formula & space group & system & theory & remark & result \\
\hline
CdZn$_6$Se$_3$Te$_4$ & Cm & tellurium-site bismuth (site 2 of 4), site fraction 1/12 & HSE & doubtful & net spin magnetic moment per cell 0.000 μB; largest on-site spin moment 0.000 μB \\
ZrI2 & - & neutral I vacancy (site 2 of 2) in a sheet, 36-atom cell & vdW-DF2 & - & VBM depth below vacuum 4.17 eV \\
L12 TiCo$_3$ & - & - & r²SCAN & doubtful & DOS within ~0.4 eV of E$_F$ 0.762 states/eV per atom; electron spin polarization in an energy window around E$_F$ -89.62 %; largest on-site spin moment 1.281 μB \\
CaAuZn$_3$(100) surface & I4mm & 8.1 Å thick layer & GGA-PBEsol & - & DOS within ~0.2 eV of E$_F$ 0.486 states/eV per atom \\